DFT results

Formula & Symmetry & Functional & Ba 5p orbital occupancy per atom & Centroid of the occupied Ba 5p PDOS (EF = 0) [eV] & Pd 4d orbital occupancy per atom & Centroid of the occupied Pd 4d PDOS (EF = 0) [eV] & Cu 3d orbital occupancy per atom & Centroid of the occupied Cu 3d PDOS (EF = 0) [eV] \\
\hline
BaPdCu2 & R3m & r²SCAN & 6.0 & -13.98 & 9.6 & -2.98 & 9.8 & -2.72 \\